PBEsol run on pseudomorphic Ru monolayer on Cu(111) (remark: the added element's arrangement is assumed) finished: Ru d-band center relative to EF, topmost layer = -1.57 eV